Formula, Symmetry, Case, Theory, Result
PtPdAu2, P2/m, +1% uniaxial strain along [001], GGA-PBE, maximum first-shell bond length around platinum 2.885 angstrom; average transverse strain -0.359 %
hexagonal TaCuS2, P63mc, -, PET-OMAD-S (machine-learned potential), atomic volume 15.8 Å³ per atom